Simulation summary

nitrogen substituting for oxygen in amorphous indium gallium zinc oxide (In:Ga:Zn = 2:1:2), O site, first shell in the undefected cell: 2 Zn at 1.93, 1.93 Å + 2 In at 2.16, 2.22 Å
functional: r²SCAN
remark: a learned potential made the glass; not checked against measurements, and a related check on crystals missed; a single hole may be bound too weakly; one site in one model
transition level ε(+1/0) measured down from the CBM: 0.89 eV
transition level ε(0/-1) measured down from the CBM: 0.59 eV
transition level ε(+1/0) measured from the VBM: 0.32 eV
transition level ε(0/-1) measured from the VBM: 0.61 eV

N_O in low-density a-InGaZnO4 (5.53 g/cm³), on the oxygen site formerly bound to zinc at 2.07 and 2.17 Å and to indium at 2.09 and 2.15 Å
functional: HSE06 (relaxed in HSE06)
remark: a learned potential made the glass; not checked against measurements, and a related check on crystals missed; the RPA puts such levels lower in energy; one site in one model
transition level ε(+1/-1) measured down from the CBM: 0.91 eV

nitrogen substituting for oxygen in amorphous indium gallium zinc oxide (In:Ga:Zn = 1:1:4), O site with Ga–O = 1.82 Å and Zn–O = 1.90, 1.94 Å before defect formation
functional: DD-PBE0
remark: a learned potential made the glass; not checked against measurements, and a related check on crystals missed; a single hole may be bound too weakly; one site in one model
transition level ε(+1/0) measured down from the CBM: 1.29 eV
transition level ε(0/-1) measured down from the CBM: 0.88 eV
transition level ε(+1/0) measured from the VBM: 2.00 eV
transition level ε(0/-1) measured from the VBM: 2.41 eV

N_O in amorphous In-Zn oxide (In:Zn = 1:1), O site originally coordinated by four In atoms at 2.10, 2.14, 2.17 and 2.18 Å
functional: DD-PBE0
remark: a learned potential made the glass; not checked against measurements, and a related check on crystals missed; a single hole may be bound too weakly; one site in one model
transition level ε(+1/0) measured down from the CBM: 0.26 eV
transition level ε(0/-1) measured down from the CBM: 1.25 eV
transition level ε(+1/0) measured from the VBM: 2.41 eV
transition level ε(0/-1) measured from the VBM: 1.42 eV